DFT results

* gallium(III) nitride [No. 186], Sn_N at the (112̄0) prismatic stacking fault, with a shift of 1/2[1-101], charge -1: r2SCAN (remark: not checked against measurements) segregation energy (on the site nearest the fault plane, negative if bound) -1.373 eV
* gas-phase reaction AlEt3(PMe3) → AlEt3 + PMe3: PBE0-D3(BJ) (remark: this method missed its lab check) bond dissociation enthalpy at 298 K 105.3 kJ/mol, reaction entropy at 298 K and 1 bar 173 J/(mol K)
* methylated a-SiO₂ representing SiOCH, with surface densities of 2.8 nm⁻² for Si-CH₃ and 1.4 nm⁻² for OH, reaction O-H* + HfCl4 → O-HfCl3* + HCl at a full inhibitor layer of acetic acid (bound by AcOH + OH* → C2H3O2* + H2O; 0.7 per nm²), 1.45 nm² cell: rev-vdW-DF2//r²SCAN+rVV10 (remark: not checked against measurements; one patch of a glass that a learned potential made; the slab may have a lower form) transition-state energy (relative to the separated reactants) 0.36 eV, activation barrier (from the adsorbed state) 1.24 eV, shift of the transition-state energy by the inhibitor (inhibited less uninhibited surface, each at its best site) 0.58 eV, reaction energy (from the separated reactants to the adsorbed products) 0.14 eV, reaction energy (from the separated reactants to the separated products) 0.37 eV
* α-Al2O3 [R-3c], Mo on Al's site, charge +3, atom: Mo with 6 O at 1.83 to 1.99 Å, part of the defect: r²SCAN ΔSCF (remark: such values missed their lab check, which had only other elements; less sure, as charge may have moved towards the hole) core-level Mo 3d binding-energy shift (relative to interstitial Mo at charge 0) 10.11 eV, final-state (screening) part of the Mo 3d shift (relative to interstitial Mo at charge 0) -0.90 eV
* monoclinic HfO2 [P21/c], Zr on Hf's site, in its lowest form at each charge: r2SCAN (remark: the supercell may bias an open shell's anisotropy; not checked against measurements) slope of the formation energy with tensile biaxial strain in the (001) plane (charge -1, Fermi level at the valence band top) -68 meV/%, slope of the formation energy with tensile strain under uniaxial stress along [100] (charge -1, Fermi level at the valence band top) -64 meV/%
* amorphous In-Zn oxide (In:Zn = 2:1), O atom (bonded to 4 In; 2.67 Å from the defect) at an O vacancy (charge 0; the missing O was bonded to 3 In; nearest metals In at 1.7 Å, In at 1.8 Å, In at 2.8 Å, In at 3.3 Å and In at 3.7 Å): r2SCAN (remark: such values missed their lab check; a learned potential made the glass; the sign means little, as η is near 1) quadrupole coupling C_Q of ¹⁷O 1.51 MHz, field-gradient asymmetry η 0.93
* 180° domain wall on the (100) plane in tetragonal PbTi₀.₅₀₀Zr₀.₅₀₀O₃, one random arrangement of 180 sites: r²SCAN+rVV10 lattice constant a (of a single domain) 4.004 Å, lattice constant c (of a single domain) 4.211 Å
* amorphous In-Ga-Zn oxide (In:Ga:Zn = 1:1:2), In atom (neighbours O at 2.10, 2.14, 2.20, 2.26, 2.27 and 2.31 Å; nearest metal Zn at 3.28 Å; 4.74 Å from the defect) at an O vacancy (charge +1; the missing O was bonded to 1 In, 1 Ga and 2 Zn; nearest metals Ga at 1.7 Å, Zn at 2.2 Å, In at 2.4 Å, Zn at 2.9 Å and Ga at 3.2 Å): LAK on r²SCAN geometries (remark: a learned potential made the glass; this form is never the stable one in HSE06) net s spin on the atom (in its PAW sphere) 0.002 electrons, net p spin on the atom (in its PAW sphere) 0.002 electrons, net d spin on the atom (in its PAW sphere) 0.001 electrons
* the gas-phase reaction ReCl(CO)5 → ReCl(CO)4 + CO: a collision-limit estimate on ωB97M(2)//PBE0-D3(BJ) (remark: not checked against measurements) log10 of an upper bound on the high-pressure rate constant in s⁻¹ (200 °C) 4.0, log10 of an upper bound on the high-pressure rate constant in s⁻¹ (300 °C) 6.5, log10 of an upper bound on the high-pressure rate constant in s⁻¹ (400 °C) 8.2
* single Cd atom on a freestanding h-BN sheet, one layer thick, with one B atom removed, where it lands: r²SCAN+rVV10 Bader charge of Cd 1.13 e, Hirshfeld moment of Cd 0.06 μB, net spin moment 1 μB, shortest Cd-N distance 2.06 Å
* alpha-silicon nitride, Pb(Si) defect, on the 6c site with 4 N neighbours at a mean 1.74 Å, with the pure elements as reservoirs: HSE06 (remark: not checked against measurements) formation energy with Fermi level in mid gap 7.11 eV, most stable charge with Fermi level in mid gap 0.00 e, formation energy with Fermi level at valence band top (charge 0) 7.11 eV, formation energy with Fermi level at valence band top (charge -2) 13.83 eV
* 3C-SiC:Bi (F-43m, [Bi] = 1.8×10²¹ cm⁻³, 3.7% of Si sites), periodic array of neutral dopants, at the undoped r2SCAN lattice, no spin-orbit coupling: LAK on r²SCAN geometries (remark: not checked against measurements) band velocity relative to the undoped band's (corrected for the array's band folding, at the Fermi surface) 0.97, spectral weight kept by the unfolded band (at the Fermi surface) 95 %, share of the band on Bi (at the Fermi surface) 6.4 %, share of the band on the replaced atom before doping (at the Fermi surface) 2.6 %
* the gas-phase reaction SiH3(NsBu2) + H2O → SiH3(OH) + HNsBu2: r²SCAN-D4//PBE0-D3(BJ) (remark: not checked against measurements) reaction enthalpy at 298 K -46.6 kJ/mol
* initially bare NiAl(110), after adsorbing 8.7 H per nm², reaction H(g) → H(surface), 0.92 nm² cell: r²SCAN+rVV10 (remark: this method missed its lab check) mean reaction energy (from zero up to this coverage) -2.70 eV
* the aqueous reaction H3PO4 + Mo(O)2(OH)(OMo(O)2(OH)) → P(O)(OH)2(OMo(O)2(OH)) + Mo(O)2(OH)2, undissociated molecules at 1 mol/L in pure water, no explicit solvent: PBE0-D3(BJ)/SMD//B3LYP-D4 (remark: checked against only a few measurements) Gibbs energy of reaction at 25 °C 13.2 kJ/mol
* a-InGaZnO (In:Ga:Zn = 1:4:1), O atom (bonded to 3 Ga; 3.35 Å from the defect) at an O vacancy (charge +2; the missing O was bonded to 3 Ga; nearest metals Ga at 2.0 Å, Ga at 2.1 Å, Ga at 2.2 Å, Ga at 2.9 Å and Ga at 3.5 Å): LAK on r²SCAN geometries (remark: such values missed their lab check; a learned potential made the glass; includes a lasting rearrangement of the glass) quadrupole coupling C_Q of ¹⁷O 3.75 MHz
* decomposition of chemisorbed or physisorbed CCN to surface-bound C2 and N on Al/Sc-terminated Al₃Sc(111): optB88-vdW//rev-vdW-DF2 (remark: the same calculation in rev-vdW-DF2 missed its lab check; the surface itself rearranges) activation barrier from the adsorbed reactant 0.80 eV
* rutile stannic oxide [No. 136], Ca(Sn) defect, charge -2: r2SCAN (remark: such values missed their lab check) initial-state O 1s binding-energy shift from the perfect crystal (mean over 4 atoms 2.2 Å from the defect's centre, the lower in value of 2 sorts there) -1.79 eV, initial-state O 1s binding-energy shift from the perfect crystal (mean over 2 atoms 2.2 Å from the defect's centre, the higher in value of 2 sorts there) -1.62 eV, initial-state O 1s binding-energy shift from the perfect crystal (mean over 4 atoms 3.6 Å from the defect's centre) -0.62 eV
* reaction RhH(PF₃)₃(a) → Rh(PF₃)₃(a) + H(a) on RhSi(011) in the MnP structure with Si termination (axes b < a < c): optB88-vdW//rev-vdW-DF2 (remark: this method puts whole depositions too far uphill) reaction energy (each species adsorbed separately) -0.39 eV
* wurtzite GaN co-doped with Zn (6.25% of cation sites) and W (2.08% of cation sites), stress-free, one quasi-random Ga44Zn3WN48 cell: r²SCAN+rVV10 mean Born effective charge of Ga (perpendicular to c) 2.67 e, mean Born effective charge of Ga (along c) 2.79 e, mean Born effective charge of Zn (perpendicular to c) 1.91 e, mean Born effective charge of Zn (along c) 2.01 e, mean Born effective charge of W (perpendicular to c) 3.36 e, mean Born effective charge of W (along c) 4.48 e
* MoO(NH)Cl₃* on the Mo/N-terminated β-Mo₂N(001) surface: rev-vdW-DF2 (remark: this method missed its lab check) formation energy (against Mo(s), HCl(g), NH3(g), H2O(g) and H2(g)) -6.22 eV
* amorphous Mo₅₄Si₃₆O₁₀ (a-Mo₅₄Si₃₆O₁₀), melt-quenched: PBEsol (remark: a learned potential made the glass) density 7.52 g/cm³
* bare (110) face of RuAl, C atom (in C10H8Co; bonded to H, 2 C and Co; one of 8 alike) of reacted CoCp2 (split into C10H8Co (on Ru) and 2 × H (on Ru)), coverage 1.00 per nm²: r²SCAN on r²SCAN+rVV10 geometries (remark: other products may be lower) Bader charge of C (ground state) -0.12 e, Bader charge of C (with the core hole, counting its charge) -1.21 e, adsorbate's gain of Bader electrons with the core hole (which overstates the charge transfer) 0.74, range of the initial-state C 1s shifts over the like atoms (highest less lowest) 0.20 eV
* initially bare Al(100), after adsorbing 3.1 O per nm², reaction 1/2 O2(g) → O(surface), 1.27 nm² cell: rev-vdW-DF2//r²SCAN+rVV10 (remark: r2SCAN+rVV10 missed its lab check; a rebuilt layer, which a real surface needn't reach) mean reaction energy (from zero up to this coverage) -4.59 eV, mean reaction energy (from 0.8 per nm² up to this coverage) -4.72 eV